First-principles data

With r2SCAN+rVV10, we obtain for C24H26Cd2N4O10 in P-1 an effective mass of holes in the [01−1] direction of 22 m_e.
Calculations on Ba4AlIr2O10 in Cmc21 with HSE06 yield a maximum absolute site-projected moment within Ir spheres of 0.57 μ_B and a maximum absolute site-projected moment within O spheres of 0.13 μ_B.
Calculations on Cs2PtAs in Amm2 with HSE06 yield a maximum absolute site-projected moment within Pt spheres of 0.24 μ_B and a maximum absolute site-projected moment within As spheres of 0.16 μ_B.
With r2SCAN, we obtain for ScCu6Al in Pm-3 a σ_abs/V for a small spherical nanoparticle in water at λ = 400–700 nm of 13 μm²/μm³ and a σ_abs/V for a small spherical nanoparticle in water at λ = 700–1350 nm of 3.4 μm²/μm³.